* atomic I adsorbed on Ru(0001) precovered with 2.9 PF3 per nm², 1.02 nm² cell: rev-vdW-DF2 shortest I–Ru bond length between adsorbate and surface 2.71 Å